{"formula": "trigonal LaMoSbO6", "sg": "P312", "xc": "PBE0", "theoretical smallest direct gap [eV]": 2.468}